Computed values

## bare Pt(111), reaction RuCpEt(CO)2 → Ru(C5H5)Et(CO)* + CO* (RuCpEt(CO)2 = dicarbonyl(cyclopentadienyl)(ethyl)ruthenium), 1.07 nm² cell
r²SCAN+rVV10 results
remark: its electronic state is in doubt
Ru–C separation at the saddle point for the bond that breaks: 2.62 Å
lower bound on ν_imag of the transition state: 208 cm⁻¹

## W (110), bare, reaction Ru(tmm)(CO)3 → Ru(CO)3* + tmm* (Ru(tmm)(CO)3 = tricarbonyl(trimethylenemethane)ruthenium), in-plane cell area 1.13 nm²
r²SCAN+rVV10 results
Ru-C interatomic distance at the TS geometry (min. of 4 bonds broken in the reaction): 2.65 Å
longest ruthenium–carbon distance in the transition state among the 4 such bonds broken in the reaction: 4.78 Å
lower bound on ν_imag of the transition state: 86 cm⁻¹

## Ru(0001) surface covered by a quarter monolayer of oxygen on hcp sites in a (2×2) pattern, reaction Ru(tmm)(CO)3 → Ru(tmm)(CO)2* + CO* (Ru(tmm)(CO)3 = tricarbonyl(trimethylenemethane)ruthenium), in-plane cell area 1.01 nm²
r²SCAN+rVV10 results
Ru–C separation at the saddle point for the bond that breaks: 2.16 Å
lower bound on ν_imag of the transition state: 133 cm⁻¹